La<sub>3</sub>Os<sub>4</sub>Fe<sub>4</sub>B<sub>6</sub> (Fmm2) by SevenNet-0 (machine-learned potential) -> lowest Γ-point phonon frequency excluding acoustic modes (imaginary reported as negative) 59.36 1/cm
La<sub>2</sub>V<sub>2</sub>O<sub>9</sub> (C2/m) by r2SCAN -> average DOS within approximately ±0.4 eV of the Fermi level 0.085 states/eV per atom